DFT results

- Ba1 Bi3(111) slab (Pm-3m, no. 221), t<sub>film</sub> = 11.7 Å: HISS electron work function 3.3 eV
- Co8Ga (I4/mmm), (001) surface, 3.5 Å film: r²SCAN electron work function 4.5 eV
- Nb1 Ti8(001) slab (I4/mmm, no. 139), t<sub>film</sub> = 6.0 Å: GGA-PBEsol electron work function 4.1 eV
- Mn1 Ru1 V1 Zn1(110) slab (F-43m, no. 216), t<sub>film</sub> = 8.3 Å: r²SCAN (remark: doubtful) electron work function 4.7 eV
- Mg3Y3AuCu2 (P-62m), (10-10) surface, 12.8 Å film: HSE12 electron work function 3.1 eV
- ordered ScAs<sub>0.5</sub>Sb<sub>0.5</sub>(110) slab (P4/mmm, no. 123), t<sub>film</sub> = 16.9 Å: WC electron work function 4.4 eV
- Au2 Rh1 Y1(100) slab (I4/mmm, no. 139), t<sub>film</sub> = 4.0 Å: GGA-PBEsol electron work function 3.8 eV
- Ge1 Pd2 Sc2(110) slab (C2/c, no. 15), t<sub>film</sub> = 9.5 Å: AM05 electron work function 2.5 eV